compound & symmetry & functional & result \\
\hline
CsK$_{2}$In$_{3}$Cl$_{6}$ & C2/m & r²SCAN+rVV10 shifted to the HSE06 gap & onset of direct absorption at 1 per μm 3.70 eV; theoretical onset above band gap 0.39 eV; onset of direct absorption at 10 per μm 4.37 eV; direct absorption at 589 nm 0.00 per μm; efficiency of an ideal solar cell 0.5 μm thick by direct absorption 0.5 % \\
FrAsTeO$_{6}$ & P312 & DFT-r2SCAN & energy above hull 0.0 meV/atom; density 5.60 g/cm³; formation energy with spin-orbit coupling -1.372 eV/atom \\
Ba$_{2}$Pt$_{5}$Si & I4mm & DFT-r2SCAN & absorption of a small sphere in water (400 to 700 nm) 17 μm²/μm³; absorption of a small sphere in water (700 to 1350 nm) 5.9 μm²/μm³ \\
V4Cr3 & Cm & DFT-r2SCAN & net magnetic moment 0.00 μB/atom \\